r²SCAN run on OSnTi3 (Cmcm) finished: mean Bader effective charge QB of Ti = 1.04 e, mean Bader effective charge QB of Sn = -1.60 e, mean Bader effective charge QB of O = -1.52 e
r2SCAN+rVV10 run on Nb2WSe4S2 (R3m) finished: computed E_gap with SO coupling = 0.00 eV
r²SCAN run on La2PtSn2 (C2/m) finished: C44 = 43.5 GPa, C55 = 26.2 GPa, C66 = 34.9 GPa, C15 = -3.6 GPa, C25 = 8.5 GPa, C35 = 3.3 GPa
r²SCAN run on Al3AuNiPdZr3 (P-6) (remark: metallic, and in good metals electrons carry most of the heat) finished: Pugh's ratio B/G = 2.51, longitudinal acoustic velocity = 5.41 km s⁻¹, shear-wave speed cs = 2.76 km s⁻¹, mean sound velocity vm = 3.09 km s⁻¹, Debye temperature θD = 355 K, κph,min = 0.91 W/(m K)
r²SCAN run on C2TaZr (R-3m) finished: Im ε_inter at ħω = 0.5 eV = 48, Im ε_inter at ħω = 0.75 eV = 17, Im ε_inter at ħω = 1 eV = 9.4, Im ε_inter at ħω = 1.25 eV = 6.8, Im ε_inter at ħω = 1.5 eV = 5.2, Im ε_inter at ħω = 2 eV = 4.7
r²SCAN run on PSiTi4 (P4/mcc) finished: electric field gradient Vzz at Ti = 0.99 ×10²¹ V/m², Ti quadrupolar asymmetry parameter ηQ = 0.38, Ti quadrupolar coupling magnitude = 5.92 MHz, highest zero-field quadrupole resonance frequency of the Ti nuclei = 1.25 MHz, electric field gradient Vzz at Si = 3.80 ×10²¹ V/m², Si quadrupolar asymmetry parameter ηQ = 0.00
r²SCAN run on Ga4PdPtY2 (Amm2) finished: first-neighbor distance r(Ga–Ga) = 2.57 Å, nearest-neighbour Pd–Ga distance = 2.63 Å, nearest-neighbour Pt–Ga distance = 2.64 Å, nearest-neighbour Y–Pd distance = 2.93 Å, nearest-neighbour Y–Pt distance = 2.93 Å
r²SCAN run on Ba12Zn6Al (Im-3) finished: enthalpy of formation = -0.11 eV atom⁻¹
r²SCAN run on NiPt3Si4Y2 (P-4m2) finished: mean Bader effective charge QB of Y = 1.80 e, mean Bader effective charge QB of Ni = -0.34 e, mean Bader effective charge QB of Pt = -2.20 e, mean Bader effective charge QB of Si = 0.84 e
r2SCAN+rVV10 shifted to the HSE06 gap run on C10H9NO4 (P-1) finished: computed blueshift of the absorption onset from the bandgap = 0.08 eV, E_onset (direct absorption, α = 10/μm) = 3.25 eV, direct contribution to the absorption coefficient at 589 nm = 0.00 per μm, maximum theoretical PV efficiency for a 0.5-micrometer-thick absorber (direct absorption only) = 2.6 %
r²SCAN run on LaMgIr4 (F-43m) finished: Im ε_inter at ħω = 3 eV = 7.7, Im ε_inter at ħω = 5 eV = 9.2
r2SCAN+rVV10 run on Ag2Se3Si (Cmc21) finished: distance to the convex hull = 40 meV per atom, cohesive energy Ec = 3.50 eV atom⁻¹, crystallographic density Dx = 5.50 g/cc
r²SCAN run on Zr3Fe2Zn3 (P-62m) finished: electric field gradient Vzz at Zr = 9.19 ×10²¹ V/m², Zr quadrupolar asymmetry parameter ηQ = 0.05, Zr quadrupolar coupling magnitude = 39.1 MHz, highest zero-field quadrupole resonance frequency of the Zr nuclei = 11.7 MHz, electric field gradient Vzz at Fe = 0.69 ×10²¹ V/m², Fe quadrupolar asymmetry parameter ηQ = 0.00
r²SCAN run on Hf5Si6Ti5 (Amm2) finished: Drude plasma frequency = 2.64 eV, rms band velocity at the Fermi level = 3.35 ×10⁵ m/s, product of electrical resistivity ρ and carrier mean free path λ = 24.4 ×10⁻¹⁶ Ω m², plasma frequency along the direction where it is lowest = 2.39 eV, maximum plasma frequency = 3.07 eV, resistivity–mean free path product along the best axis = 17.8 ×10⁻¹⁶ Ω m²
r²SCAN run on AsSc2Se (Pmmn) finished: volume-normalised absorption cross-section of a small spherical particle in water over 400–700 nm = 11 μm²/μm³, volume-normalised absorption cross-section of a small spherical particle in water over 700–1350 nm = 18 μm²/μm³
r²SCAN run on AgBa2GaRh (P4/nmm) finished: electric field gradient Vzz at Rh = 2.98 ×10²¹ V/m², Rh quadrupolar asymmetry parameter ηQ = 0.00, electric field gradient Vzz at Ag = -4.31 ×10²¹ V/m², Ag quadrupolar asymmetry parameter ηQ = 0.00, electric field gradient Vzz at Ga = 1.68 ×10²¹ V/m², Ga quadrupolar asymmetry parameter ηQ = 0.00
r2SCAN+U shifted to the HSE06 gap run on CaFe2O24P6Ti2 (R3) finished: computed blueshift of the absorption onset from the bandgap = 0.00 eV, E_onset (direct absorption, α = 10/μm) = 1.09 eV, direct contribution to the absorption coefficient at 589 nm = 13 per μm, maximum theoretical PV efficiency for a 0.5-micrometer-thick absorber (direct absorption only) = 32.1 %
r2SCAN+rVV10 run on Se9V2 (C2/c) finished: n-type DOS effective mass = 3.0 m_e, effective density of states in the conduction band at room temperature = 1.3e+20 cm⁻³, splitting between the lowest CB and the next like-spin CB = 0.00 eV, effective mass of holes = 5.8 m_e, hole DOS mass mdh = 6.8 m_e, Nv at room temperature = 4.5e+20 cm⁻³
r2SCAN shifted to the HSE06 gap run on O4SeZn (I-4) finished: ordinary index no at 589 nm (E ⊥ c) = 1.64, refractive index nc at 589 nm = 1.62
r2SCAN+rVV10 run on AgBr4Ir (C2/m) finished: enthalpy of formation = -0.37 eV atom⁻¹
r²SCAN run on AmMg3P3 (P63/mmc) finished: orbital-resolved DOS at EF for Am 6d (eV⁻¹ per Am atom) = 0.13, orbital-resolved DOS at EF for Am 5f (eV⁻¹ per Am atom) = 1.81, orbital-resolved DOS at EF for P 3p (eV⁻¹ per P atom) = 0.32
r2SCAN with spin–orbit coupling run on Ce2O6Th (Immm) finished: valence-band spin splitting = 0.00 meV, valence-band linear Rashba/Dresselhaus spin-splitting coefficient = 0.00 eV Å, conduction-band spin splitting = 0.00 meV, conduction-band spin-splitting coefficient α = 0.00 eV Å
HSE run on Ca4PuZr3N8 (R-3m) finished: computed band gap = 1.19 eV
r²SCAN run on O7Tl2U2 (C2/m) finished: volume = 18.2 Å³/atom